Calculated properties

When Pd$_\text{Sc}$[0] (14-fold site) in Sc$_{3}$PdAg$_{2}$ in P4/mmm (24-atom cell) is calculated with PBEsol, the density of states within about 0.4 eV of the Fermi level is 0.851 states/eV per atom.
We ran optB88-vdW on Bi substituting for Ta in CuAl2-type Ta2Ni in I4/mcm (1 in 16) and found that its density of states within about 0.4 eV of the Fermi level is 0.910 states/eV per atom.
We ran r²SCAN on Pt$_{3}$Cu$_{2}$Al$_{3}$ in P4mm and found that its density of states within about 0.4 eV of the Fermi level is 0.341 states/eV per atom.
We ran optB86b-vdW on MgZrPtPd in F-43m and found that its density of states within about 0.4 eV of the Fermi level is 0.616 states/eV per atom.
We ran r2SCAN+D3(BJ)-ATM+SOC on Sc$_\text{La}$ (3-fold site) in LaB$_{2}$C in R-3m (1 in 6) and found that its density of states within about 0.4 eV of the Fermi level is 0.259 states/eV per atom.
When TiPd9Te2 in P4/mmm is calculated with PBEsol, the density of states within about 0.4 eV of the Fermi level is 0.760 states/eV per atom.
When Mn$_\text{Cu}$ in Ti$_{2}$Pt$_{2}$NiCuAl$_{2}$ in P-4m2 (1 in 4) is calculated with PBEsol, the density of states within about 0.4 eV of the Fermi level is 0.587 states/eV per atom.
We ran rev-vdW-DF2 on Ag$_{5}$Al$_{7}$ in Cmmm and found that its density of states within about 0.4 eV of the Fermi level is 0.312 states/eV per atom.
When a neutral Sn vacancy (site 2 of 4) in Sn4S5Te3 in Pm (24-atom cell) is calculated with LDA, the density of states within about 0.4 eV of the Fermi level is 0.232 states/eV per atom.
When Hf$_\text{Ca}$ in CaRuZn in C2/m (1 in 12) is calculated with r²SCAN, the density of states within about 0.4 eV of the Fermi level is 0.622 states/eV per atom.
We ran HISS on TaW$_{2}$MoP$_{4}$ in P3m1 and found that its density of states within about 0.4 eV of the Fermi level is 0.316 states/eV per atom.
We ran r²SCAN on Mg$_\text{Zn}$ in Cu$_{6}$ZnO$_{8}$ in Fm-3m (1 in 4) and found that its density of states within about 0.4 eV of the Fermi level is 0.449 states/eV per atom.